Computed values

gaseous ScCp, name: (cyclopentadienyl)scandium
functional: ωB97M-V//ωB97X-D3(BJ)
Sc 4s AO contribution to the excess-electron MO (optimized anion): 76 %
added-electron orbital character not attributable to occupied free-atom shells (geometry-optimized anion): 21 %
r.m.s. radius of the attached electron's orbital in the geometry-optimised anion: 2.9 angstrom

gaseous ScH(NHMe)2, name: hydridobis(methylamido)scandium
functional: ωB97M-V//ωB97X-D3(BJ)
Sc 4s AO contribution to the excess-electron MO (optimized anion): 32 %
Sc 3d AO contribution to the excess-electron MO (optimized anion): 30 %
added-electron orbital character not attributable to occupied free-atom shells (geometry-optimized anion): 33 %
r.m.s. radius of the attached electron's orbital in the geometry-optimised anion: 2.5 angstrom